{"compound": "hydroxylated hexagonal La2O3(0001), with 10.0 OH per nm²", "system": "reaction O-Hf(C5H5)(NMe2)2* + H2O → O-Hf(C5H5)(NMe2)(OH)* + HNMe2 (co-reactant's ligand exchange; following O-H* + HfCp(NMe2)3 → O-Hf(C5H5)(NMe2)2* + HNMe2; the grafted Hf is bonded to one O and one OH of the surface), 1.20 nm² cell", "method": "r2SCAN+rVV10", "ZPE shift of the forward reaction barrier, from the adsorbed state [eV]": 0.06, "zero-point vibrational energy (ZPVE) correction to the TS energy, relative to the separated reactants [eV]": 0.15, "ΔZPE_ads before reaction [eV]": 0.09}
{"compound": "Pt(111) clean surface", "system": "reaction Cl* + SiMe3* → SiMe3Cl (ligand's removal by a reducing agent's fragment; following SiMe3Cl → SiMe3* + Cl*; the grafted Si is bonded to one Pt of the surface), surface cell area 1.07 nm²", "method": "r2SCAN+rVV10", "remark": "its electronic state is in doubt", "zero-point correction to the activation barrier [eV]": -0.01, "zero-point vibrational energy (ZPVE) correction to the reaction energy for forming the separated products [eV]": 0.02}
{"compound": "hydrogen-terminated silicon (111) with one Si-H bond per top-layer atom", "system": "etch step (*Si)Ge(OH)3 + HF(g) → *SiH + GeF(OH)3(g) (HF breaking the last Ge-Si back bond), 1.15 nm² supercell", "method": "r2SCAN+rVV10", "zero-point energy term ΔZPE in the reaction barrier from the adsorbed state [eV]": -0.12, "zero-point vibrational energy (ZPVE) contribution to the transition state energy relative to isolated reactants [eV]": -0.03, "ZPE correction to E_ads (before reaction) [eV]": 0.1, "ZPE correction to the reaction energy (separated reactants → separated products) [eV]": -0.01}
{"compound": "otherwise Cl-terminated Si(001)-(2×1)", "system": "reaction Cl* + H* → HCl(g) (recombinative desorption) at the two atoms of one dimer (Si-Cl and Ge-H), surface cell area 2.36 nm²", "method": "r2SCAN+rVV10", "zero-point correction to the activation barrier [eV]": -0.05, "zero-point vibrational energy (ZPVE) correction to the reaction energy for forming the separated products [eV]": -0.07}
{"compound": "β-Si3N4(0001) with 6.0 NH2 and 6.0 NH per nm²", "system": "etch step (*N)2(*NH)SiF + H2O(g) → (*N)(*NH)SiF(OH) + *NH (H2O breaking the Si-N back bond (to *N)), 1.50 nm² cell", "method": "r2SCAN+rVV10", "difference in zero-point energy between the transition state and the adsorbed state (TS minus adsorbed) [eV]": -0.06, "ZPE correction to ETS (referenced to separated reactants) [eV]": 0.01, "zero-point energy correction to the pre-reaction adsorption energy [eV]": 0.07, "zero-point energy correction to the reaction energy, from separated reactants to product [eV]": 0.10}
{"compound": "bare Rh(111) surface", "system": "etch step SF6(g) → 3 F (each on 1 Rh) + SF3 (near the surface, with no covalent bond to it), where the SF3 is held as a cation (SF6 breaking its S-F bond), surface unit cell of 0.99 nm²", "method": "r2SCAN+rVV10", "remark": "r2SCAN+rVV10's magnetism here may be an artefact", "difference in zero-point energy between the transition state and the adsorbed state (TS minus adsorbed) [eV]": -0.16, "ZPE correction to ETS (referenced to separated reactants) [eV]": -0.16, "zero-point energy correction to the pre-reaction adsorption energy [eV]": 0, "zero-point energy correction to the reaction energy, from separated reactants to product [eV]": -0.16}
{"compound": "OH-covered bixbyite In2O3(111), bridging OH site density 3.4 per nm²", "system": "reaction O-H* + O-Sn(NMe2)3* → (O)2Sn(NMe2)2* + HNMe2 (later ligand exchange; following O-H* + Sn(NMe2)4 → O-Sn(NMe2)3* + HNMe2; the grafted Sn is bonded to one O of the surface), surface cell area 1.78 nm²", "method": "r2SCAN+rVV10", "remark": "the saddle covers only a later part of the step", "zero-point correction to the activation barrier [eV]": 0.04}
{"compound": "hydrogen-passivated germanium (110) surface outside the reaction site", "system": "reaction SnH3* → SnH* + H2(g) (elimination from an adsorbed fragment; the group's H leaves with one of its own H atoms) at two bonded surface atoms (Ge-SnH3 and Ge-H), surface cell area 1.36 nm²", "method": "r2SCAN+rVV10", "remark": "the surface rearranged as it relaxed", "zero-point correction to the activation barrier [eV]": -0.08, "zero-point vibrational energy (ZPVE) correction to the reaction energy for forming the separated products [eV]": -0.11}
{"compound": "amorphous SiO2 with 4.1 OH per nm²", "system": "reaction O-H* + O-SiH2(NEt2)* → (O)2SiH2* + HNEt2 (later ligand exchange; following O-H* + SiH2(NEt2)2 → O-SiH2(NEt2)* + HNEt2; the grafted Si is bonded to one O of the surface), 1.45 nm² cell", "method": "r2SCAN+rVV10", "remark": "one patch of a glass that a learned potential made", "zero-point correction to the activation barrier [eV]": 0.02}
{"compound": "bare Ti(0001) surface", "system": "etch step CH3F(g) → CH3 (on 3 Ti) + F (on 3 Ti) (CH3F breaking its C-F bond), surface unit cell of 1.19 nm²", "method": "r2SCAN+rVV10", "remark": "r2SCAN+rVV10's magnetism here may be an artefact", "difference in zero-point energy between the transition state and the adsorbed state (TS minus adsorbed) [eV]": -0.08, "ZPE correction to ETS (referenced to separated reactants) [eV]": -0.05, "zero-point energy correction to the pre-reaction adsorption energy [eV]": 0.03, "zero-point energy correction to the reaction energy, from separated reactants to product [eV]": -0.08}
{"compound": "hydroxylated wurtzite ZnO(0001) with 5.6 bridging OH/nm²", "system": "reaction O-H* + O-GaMe2* → (O)2GaMe* + CH4 (later ligand exchange; following O-H* + GaMe3 → O-GaMe2* + CH4; the grafted Ga is bonded to one O and one OH of the surface), surface cell area 1.08 nm²", "method": "r2SCAN+rVV10", "remark": "the polar slab has an unscreened field", "zero-point correction to the activation barrier (from an intermediate) [eV]": -0.11}
{"compound": "bare (0001)-oriented α-Al2O3 surface", "system": "etch step SF4(g) → F (on 1 Al) + SF3 (near the surface, with no covalent bond to it), where the SF3 is held as a cation (SF4 breaking its S-F bond), 1.37 nm² supercell", "method": "r2SCAN+rVV10", "zero-point correction to the activation barrier (from the start of the path) [eV]": 0.00, "zero-point vibrational energy (ZPVE) contribution to the transition state energy relative to isolated reactants [eV]": 0.02, "ZPE correction to the reaction energy (separated reactants → product) [eV]": 0.03}
{"compound": "GaAs(110), with one OH on each top Ga and one H on each top As", "system": "etch step *Ga + *AsH2 + HCl(g) → *Ga-Cl + AsH3(g) (HCl turning AsH2 into AsH3; once the site has reacted with 1 HCl), surface unit cell of 1.35 nm²", "method": "r2SCAN+rVV10", "remark": "other bonds change too; the saddle covers only a later part of the step; the surface is metastable, as it has a lower form", "difference in zero-point energy between the transition state and the adsorbed state (TS minus adsorbed) [eV]": 0.00}
{"compound": "clean InAs(110)", "system": "reaction Ga(CH3)3(g) → Ga(CH3)2* + CH3* (dissociative adsorption; Ga(CH3)2 goes to the As atom and CH3 to the In atom) at two bonded surface atoms (bare In and bare As), 1.57 nm² cell", "method": "r2SCAN+rVV10", "ZPE shift of the forward reaction barrier, from the adsorbed state [eV]": 0.00, "zero-point vibrational energy (ZPVE) correction to the TS energy, relative to the separated reactants [eV]": 0.05, "ΔZPE_ads before reaction [eV]": 0.05, "zero-point energy correction to the reaction energy from the separated reactants to the product [eV]": 0.04}
{"compound": "H-precovered GaN(0001)", "system": "reaction NH3(g) + H* → NH2* + H2(g) (exchange with a surface group; the molecule's H atom bonds to the surface group's H atom, and the rest of the molecule stays on the surface) at a surface Ga atom, 0.75 ML H coverage, 1.05 nm² surface cell", "method": "r2SCAN+rVV10", "ZPE shift of the forward reaction barrier, from the adsorbed state [eV]": -0.19, "zero-point vibrational energy (ZPVE) correction to the TS energy, relative to the separated reactants [eV]": -0.06, "ΔZPE_ads before reaction [eV]": 0.13, "ZPE correction to the reaction energy, separated reactants → separated products [eV]": -0.11}
{"compound": "non-crystalline HfO2 with 6.7 surface OH per nm²", "system": "reaction O-H* + AlEt3 → O-AlEt2* + C2H6 (first ligand exchange), surface cell area 1.19 nm²", "method": "r2SCAN+rVV10", "remark": "one patch of a glass that a learned potential made", "ZPE shift of the forward reaction barrier, from the adsorbed state [eV]": -0.07, "zero-point vibrational energy (ZPVE) correction to the TS energy, relative to the separated reactants [eV]": -0.03, "ΔZPE_ads before reaction [eV]": 0.04, "ZPE correction to the reaction energy, separated reactants → separated products [eV]": 0.07}
{"compound": "Mo(110) clean surface", "system": "reaction Cu(acac)2 → Cu(acac)* + acac* (dissociative adsorption), surface cell area 1.12 nm²", "method": "r2SCAN+rVV10", "remark": "crowded by its periodic images; the saddle covers only a later part of the step; the saddle may be that of another motion", "ZPVE correction to the barrier height, referenced to the path's starting point [eV]": -0.01, "zero-point vibrational energy (ZPVE) correction to the TS energy, relative to the separated reactants [eV]": -0.11}
{"compound": "Si(001)-(2×1)-H surface with the in-plane lattice strained −1.5% from its unstrained value", "system": "reaction C (second layer) + Si (top layer) → C (top layer) + Si (second layer) (direct exchange between the top two layers; the two bonded atoms swap places directly, with no adatom or vacancy to help), surface cell area 2.29 nm²", "method": "r2SCAN+rVV10", "remark": "a structure isn't fully relaxed; its electronic state is in doubt", "zero-point correction to the activation barrier [eV]": 0.00}
{"compound": "Ru(0001) clean surface", "system": "reaction HfCl4 → HfCl3* + Cl* (dissociative adsorption), surface cell area 1.01 nm²", "method": "r2SCAN+rVV10", "ZPE shift of the forward reaction barrier, from the adsorbed state [eV]": -0.01, "zero-point vibrational energy (ZPVE) correction to the TS energy, relative to the separated reactants [eV]": 0.01, "ΔZPE_ads before reaction [eV]": 0.02, "zero-point energy correction to the reaction energy from the separated reactants to the product [eV]": 0.02}
{"compound": "otherwise clean Ge(001)-2×1", "system": "reaction H* + Cl* → HCl(g) (recombinative desorption) at the two atoms of one dimer (Ge-H and Sn-Cl), 2.56 nm² cell", "method": "r2SCAN+rVV10", "remark": "the reference surface relaxed to a lower form", "zero-point correction to the activation barrier [eV]": -0.09, "zero-point vibrational energy (ZPVE) correction to the reaction energy for forming the separated products [eV]": -0.05}
{"compound": "non-crystalline InGaZnO4 with 6.9 surface OH per nm²", "system": "reaction O-H* + O-AlEt2* → (O)2AlEt* + C2H6 (later ligand exchange; following O-H* + AlEt3 → O-AlEt2* + C2H6; the grafted Al is bonded to one O and one OH of the surface), surface cell area 1.16 nm²", "method": "r2SCAN+rVV10", "remark": "one patch of a glass that a learned potential made; other bonds change too; the saddle covers only part of the step", "ZPVE correction to the barrier height, referenced to the path's starting point [eV]": -0.10}
{"compound": "Al(111) + 8.2 H nm⁻² (terrace)", "system": "etch step *AlH2 + *H → AlH3(g) (the Al is an adatom, and takes H from the terrace), surface unit cell of 1.10 nm²", "method": "r2SCAN+rVV10", "remark": "other bonds change too", "zero-point correction to the activation barrier [eV]": -0.02}
{"compound": "Si2N2O (amorphous, surface groups per nm²: 1.7 NH2, 3.4 OH, 3.4 NH)", "system": "etch step (*NH)(*O)SiF2 + HF(g) + HF(g) → (*O)SiF3···*NH2 + HF(g) (HF adding across the Si-N back bond, with a second HF as the proton's relay; once the site has reacted with 1 HF), reactant geometry at the Si center: r(Si-F) = 1.58, 1.60 Å, r(Si-O) = 1.62 Å, r(Si-N) = 1.68 Å, in-plane cell area 1.18 nm²", "method": "r2SCAN+rVV10", "remark": "one patch of a glass that a learned potential made; one site of one small amorphous model; the surface is metastable, as it has a lower form", "zero-point energy term ΔZPE in the reaction barrier from the adsorbed state [eV]": 0.09, "zero-point vibrational energy (ZPVE) contribution to the transition state energy relative to isolated reactants [eV]": 0.21, "vibrational zero-point term in the energy of co-adsorption of both unreacted molecules [eV]": 0.12}
{"compound": "α-AlF3(01-12) at its fivefold site", "system": "ligand transfer F* + AlCl(CH3)2 → CH3* + AlFCl(CH3), which hands CH3 to a top Al atom (originally bonded to 5 F), 1.92 nm² cell", "method": "r2SCAN+rVV10", "remark": "the saddle may be that of another motion", "difference in zero-point energy between the transition state and the adsorbed state (TS minus adsorbed) [eV]": 0.01, "ZPE correction to ETS (referenced to separated reactants) [eV]": 0.07}
{"compound": "(110)-oriented rutile TiO2 with a bare surface", "system": "ligand transfer O* + SO2Cl2 → O-SO2Cl* + Cl*, which hands Cl to a top Ti atom (originally bonded to 5 O), surface unit cell of 1.15 nm²", "method": "r2SCAN+rVV10", "remark": "sensitive to the slab's thickness", "difference in zero-point energy between the transition state and the adsorbed state (TS minus adsorbed) [eV]": -0.05, "ZPE correction to ETS (referenced to separated reactants) [eV]": -0.02, "zero-point energy correction to the pre-reaction adsorption energy [eV]": 0.03, "zero-point energy correction to the reaction energy, from separated reactants to product [eV]": 0.05}
{"compound": "clean InP(001)-2×4 with mixed dimers", "system": "reaction Si2H6(g) → SiH3* + SiH3* (dissociative adsorption; SiH3 goes to the P atom and SiH3 to the In atom) at the two atoms of one dimer (bare In and bare P), 2.77 nm² cell", "method": "r2SCAN+rVV10", "ZPE shift of the forward reaction barrier, from the adsorbed state [eV]": -0.06, "zero-point vibrational energy (ZPVE) correction to the TS energy, relative to the separated reactants [eV]": -0.03, "ΔZPE_ads before reaction [eV]": 0.03, "zero-point energy correction to the reaction energy from the separated reactants to the product [eV]": -0.02}
{"compound": "hydroxylated monoclinic ZrO2(-111), with 4.5 bridging OH per nm²", "system": "reaction O-H* + Hf(NEtMe)4 → O-Hf(NEtMe)3* + HNEtMe (first ligand exchange), 1.33 nm² cell", "method": "r2SCAN+rVV10", "remark": "crowded by its periodic images", "ZPE shift of the forward reaction barrier, from the adsorbed state [eV]": -0.10, "zero-point vibrational energy (ZPVE) correction to the TS energy, relative to the separated reactants [eV]": -0.08}
{"compound": "bare TiC(100) surface", "system": "etch step HF(g) → F (on 1 Ti) + H (on 1 C) (HF breaking its H-F bond), surface unit cell of 1.21 nm²", "method": "r2SCAN+rVV10", "difference in zero-point energy between the transition state and the adsorbed state (TS minus adsorbed) [eV]": -0.08, "ZPE correction to ETS (referenced to separated reactants) [eV]": -0.05, "zero-point energy correction to the pre-reaction adsorption energy [eV]": 0.03, "zero-point energy correction to the reaction energy, from separated reactants to product [eV]": 0.01}
{"compound": "bare GaN(11-20)", "system": "reaction Si (adatom) + Ga (top layer) → Si (top layer) + Ga (adatom) (an adatom's exchange into the top layer), surface cell area 1.14 nm²", "method": "r2SCAN+rVV10", "remark": "its electronic state is in doubt", "zero-point correction to the activation barrier [eV]": -0.02}